Simulation summary

Task: estimate the HSE06 result for Na$_2$ReBr$_6$ in R$\bar{3}$ (remark: without spin-orbit coupling).
Answer: complexity factor of the electrons in HSE06 1.5, electron mass in HSE06, in the lightest direction 4.20 mₑ, electron mass in HSE06, in the heaviest direction 4.57 mₑ, least vertical distance from the electrons' band to the next, near its edge, in HSE06 0.02 eV, assured complexity factor of the electrons in HSE06 0.8 and assured density-of-states mass of the electrons in HSE06 3.95 mₑ